Computed values

| formula | symmetry | system | theory | remark | result |
|---|---|---|---|---|---|
| Gd2Ni8SiGe | Immm, No. 71 | - | PBEsol+SOC | - | net moment 1.17 μB per atom |
| ScSbSeTe2 | - | bromine at the selenium position (BrSe) in a sheet, 1 in 4 | HSE | - | calculated widest gap near the Fermi level 1.479 eV; calculated gap between filled and empty levels 0.000 eV |
| CaRhGeSi2 (100) | I4mm, No. 107 | 8.3 Å film | BLYP | doubtful | density of states within about 0.2 eV of the Fermi level 0.525 states/eV per atom |
| Li2Al2SeTe3 | C2, No. 5 | - | GGA-PBEsol | - | energy of formation -0.75 eV per atom |
| ordered Sn1.5Si1.5N4 | C2, No. 5 | neutral tin monovacancy (VSn) (site 2 of 2), 28-atom cell | mBEEF | - | net spin moment of the cell 4 μB; largest spin moment on one atom 0.593 μB |
| Sc6IrO12 | R-3 | - | TM | - | largest spin moment on one atom 1.598 μB |
| CoPtNi2 | I-4m2, No. 119 | neutral cobalt monovacancy (VCo), 32-atom cell | r²SCAN | doubtful: the cells may be in different spin or electronic states, so their differences needn't come from the stated change | density of states within about 0.4 eV of the Fermi level 0.906 states/eV per atom; spin polarisation near the Fermi level -69.16 %; net spin moment of the cell 30.34 μB; largest spin moment on one atom 2.165 μB |
| MgScCu2 (110) | Fm-3m, No. 225 | 4.5 Å film | r²SCAN+D3(BJ) | - | work function 3.67 eV |
| NaZnSeH | R-3m, No. 166 | - | HSE | - | calculated widest gap near the Fermi level 3.238 eV; calculated gap between filled and empty levels 3.238 eV |
| LiSr2RuO6 (100) | I4/m, No. 87 | 5.4 Å film | HSE | - | net moment 0.10 μB per atom |
| AuAgPd2In2 | Cm, No. 8 | - | BEEF-vdW | - | density of states within about 0.4 eV of the Fermi level 0.372 states/eV per atom |
| Nb5Te4 | I4/m, No. 87 | cadmium at the niobium position (CdNb) (12-fold site), 1 in 15 | r²SCAN+SOC | - | substitution energy 2.31 eV |